Simulation summary

Task: estimate the PBE0@PBE result for a two-dimensional structure of rhombohedral BN (2 layers) (remark: doubtful).
Answer: conduction band minimum below the vacuum level 0.5 eV
As measured, BN (cubic, F-43m) has an electron affinity of -0.3 eV.

Q: What does r2SCAN meta-GGA give for the (11-20) face of NbTiC$_2$ (R-3m, No. 166) (4.6 Å film)?
A: The workfunction is 3.9 eV.

Task: estimate the DFT (PBE) result for LaLuO2Cl2 (Imma) (remark: doubtful: the cell and its end members may not have kept one structure).
Answer: formation energy referenced to the P4/nmm phases of LaOCl and LuOCl 17.88 meV atom⁻¹

Task: estimate the rev-vdW-DF2 result for a two-dimensional structure of 1T-CrTe$_2$ (P-3m1, No. 164) (3 layers).
Answer: magnetization M 0.8 μ_B/atom